DFT results

Within r2SCAN, Ba$_{2}$PtAu$_{2}$ [Cmcm, No. 63] is found to have a bulk modulus B of 49 GPa.